First-principles data

the study of a defect in HSE06 (with r²SCAN's lattice and size correction) predicts that an O monovacancy in ZnSrO2 (space group Pnma, orthorhombic) has a depth of the deepest anion vacancy level from the nearest band edge (HSE06) of 1.57 eV.
the study of a defect in HSE06 (with r²SCAN's lattice and size correction) gives an O monovacancy in ramsdellite TiO2 (space group Pnma, orthorhombic) a depth of the deepest anion vacancy level from the nearest band edge (HSE06) of 0.62 eV.